formula & symmetry & system & functional & remark & surface energy per unit area [J/m^2] \\
\hline
Ca2 Cu1 Fe1 O3 Se1 & #129 & (100)-oriented surface, slab thickness = 3.8 Å & MACE-MPA-0 (machine-learned potential) & - & 0.58 \\
Co2 Ni3 Pt2 & #166 & (11-20)-oriented surface, slab thickness = 6.5 Å & r2SCAN+rVV10 & doubtful: it includes the strain energy of another functional's geometry & 2.43 \\
Cl1 Mn1 O3 Sr2 & #129 & (100)-oriented surface, slab thickness = 3.9 Å & r2SCAN+rVV10 & doubtful: it includes the strain energy of another functional's geometry & 0.94 \\
Cu1 Sn1 Zr1 & #187 & (11-20)-oriented surface, slab thickness = 8.8 Å & DFT (LDA) & doubtful: it includes the strain energy of another functional's geometry & 1.71 \\